HSE06 at r²SCAN's lattice run on CuAu-I ordered InGaAs2 [P-4m2], vacancy of In next to interstitial H, In and Ga in alternate (001) planes (the real alloy is mostly random), charge -1, Cs symmetry finished: defect bond length d_H-As from a single-k-point calculation in the 64-site supercell = 1.518 Å
r2SCAN meta-GGA run on zinc-blende GaAs [F-43m, no. 216], copper–hydrogen defect pair (Cu_Ga–H_i), q = -1, C3v finished: defect bond length d_H-As from a single-k-point calculation in the 64-site supercell = 1.539 Å, net μ_spin = 0 μB